vdW-DF3-opt2 run on Ta2Nb5 (0001) surface (R-3m), 13.3-Å-thick slab finished: work function = 4.1 eV
SOGGA run on YMn2PN (Cmcm), (100) surface, 7.1 Å film finished: work function = 3.6 eV
r2SCAN run on PdSn (10-10) surface (P6_3/mmc), 10.6-Å-thick slab finished: work function = 4.4 eV
PBEsol run on MgZrZn2, (110) slab, ~12 Å thick, outermost Mg replaced by Hf finished: work function = 4.3 eV
r2SCAN run on LaY2In (1 0 0) surface (I-4m2), 4.8-Å-thick slab finished: work function = 2.7 eV
PBEsol run on Au3Cu (11-20) surface (R-3m), 8.5-Å-thick slab finished: work function = 5.0 eV
r2SCAN+D3(BJ)-ATM run on La3PdGe3 (0 1 0) surface (Imm2), 10.8-Å-thick slab finished: work function = 3.5 eV
HSEsol+SOC run on MgHfZn (1 0 0) surface (P4/nmm), 9.6-Å-thick slab finished: work function = 3.5 eV
HSE06 run on TaRu5Si4 (1 1 0) surface (P4/mmm), 4.1-Å-thick slab finished: work function = 4.7 eV
HSE06 run on Ti5AlPb2 (1 0 1) surface (I4/mcm), 4.6-Å-thick slab finished: work function = 4.0 eV
PBEsol run on Mg2RuGa (10-10) surface (P6_3/mmc), 3.7-Å-thick slab finished: work function = 3.4 eV
HSE06 run on Au6Ag5Ge (0 1 0) surface (C2/m), 4.3-Å-thick slab finished: work function = 4.5 eV